{"formula": "CaAg2SiS4", "sg": "I222", "xc": "r2SCAN", "electron band mass [m_0]": 0.31}
{"formula": "CuScSnSe3", "sg": "Pnma", "case": "119Sn Mössbauer spectroscopy", "xc": "r2SCAN", "Sn Mössbauer shift δ (w.r.t. CaSnO3 or SnO2) [mm/s]": 3.48, "Mössbauer quadrupole splitting of tin [mm/s]": -1.15, "EFG Vzz (Sn) [×10²¹ V/m²]": 12.3, "quadrupole asymmetry parameter for tin": 0.90}
{"formula": "CuZn2GaTe4", "sg": "I-42m", "xc": "r²SCAN+rVV10", "me* (DOS) [m_0]": 0.43, "Nc at 300 K [cm^-3]": 7.1e+18, "energy separation to the next conduction band [eV]": 0.61, "hole effective mass mh* [m_0]": 0.49, "hole DOS effective mass [m_0]": 0.93, "Nv at 300 K [cm^-3]": 2.3e+19}
{"formula": "Rb3Ca2BiO6", "sg": "C2/m", "xc": "r2SCAN", "44 component of the elastic stiffness tensor in Voigt notation [GPa]": 28.8, "55 component of the elastic stiffness tensor in Voigt notation [GPa]": 31.8, "66 component of the elastic stiffness tensor in Voigt notation [GPa]": 49.1, "15 component of the elastic stiffness tensor in Voigt notation [GPa]": -4.8, "25 component of the elastic stiffness tensor in Voigt notation [GPa]": 5.3, "35 component of the elastic stiffness tensor in Voigt notation [GPa]": 0.7}
{"formula": "YbRu4B4", "sg": "I41/acd", "xc": "r2SCAN", "Fermi-level DOS projected onto Yb 5d orbitals (per eV per Yb atom)": 0.44, "Fermi-level DOS projected onto Yb 4f orbitals (per eV per Yb atom)": 1.69, "Fermi-level DOS projected onto Ru 4d orbitals (per eV per Ru atom)": 1.14, "Fermi-level DOS projected onto B 2p orbitals (per eV per B atom)": 0.18}
{"formula": "LaTaN3", "sg": "C2/m", "xc": "r²SCAN+SOC", "Eg (r2SCAN+SOC) [eV]": 1.16}
{"formula": "Y2GaAs", "sg": "Cmcm", "xc": "r2SCAN", "interband ε2 averaged over 800–2500 nm": 10}
{"formula": "MgSnI4", "sg": "C2/m", "xc": "r²SCAN+rVV10 shifted to the HSE06 gap", "threshold energy for direct absorption of 1 per micrometer [eV]": 2.91, "computed energy difference ΔE (absorption onset minus band gap) [eV]": 0.27, "threshold energy for direct absorption of 10 per micrometer [eV]": 3.28, "direct absorption coefficient at 589 nm [per μm]": 0.00, "limiting efficiency of a 0.5-micrometre-thick solar cell based on the direct absorption spectrum [%]": 5.0}
{"formula": "Ag5Zn4", "sg": "I4/mmm", "xc": "r2SCAN", "interband ε2 averaged over 800–2500 nm": 29}
{"formula": "C30H44P2PtS2", "sg": "P-1", "xc": "r²SCAN+rVV10", "me* (DOS) [m_0]": 7.5, "Nc at 300 K [cm^-3]": 5.1e+20, "energy separation to the next conduction band [eV]": 0.21, "hole effective mass mh* [m_0]": 9.5, "hole DOS effective mass [m_0]": 11, "Nv at 300 K [cm^-3]": 9.7e+20}
{"formula": "C15H8Cl4N2O", "sg": "P-1", "xc": "r²SCAN+rVV10", "computed min. direct gap [eV]": 2.62}
{"formula": "ScTi2Pd3", "sg": "Cmmm", "xc": "r2SCAN", "nearest-neighbour bond length d(Ti–Pd) [Å]": 2.64, "nearest-neighbour bond length d(Sc–Pd) [Å]": 2.83}
{"formula": "Sc4O", "sg": "Pm-3m", "xc": "r2SCAN", "remark": "metallic, and in good metals electrons carry most of the heat", "bulk-to-shear modulus ratio": 1.66, "speed of longitudinal sound waves [km/s]": 6.66, "transverse sound velocity [km/s]": 3.85, "mean sound velocity vm [km/s]": 4.27, "Debye temperature θD [K]": 476, "κph,min [W m⁻¹ K⁻¹]": 1.1}
{"formula": "La3Ni2Zn4", "sg": "C2/m", "xc": "r2SCAN", "free-carrier plasma energy without interband screening [eV]": 3.98, "unscreened plasma energy (minimum over polarisation directions) [eV]": 3.44, "lowest plasmon excitation energy [eV]": 12.28, "plasmonic figure of merit −ε′/ε″ at 633 nm": 0.50, "opaque-surface solar absorptance α_sol [%]": 32, "T_lum (film thickness 10 nm) [%]": 28}
{"formula": "Fe3ZnAl4", "sg": "P4/mmm", "xc": "r2SCAN", "heat of formation [eV atom⁻¹]": -0.16}
{"formula": "PdPt5Bi", "sg": "P4/mmm", "xc": "r2SCAN", "Fermi-level DOS projected onto Pd 4d orbitals (per eV per Pd atom)": 0.90, "Fermi-level DOS projected onto Pt 5d orbitals (per eV per Pt atom)": 0.87, "Fermi-level DOS projected onto Bi 6s orbitals (per eV per Bi atom)": 0.12, "Fermi-level DOS projected onto Bi 6p orbitals (per eV per Bi atom)": 0.23}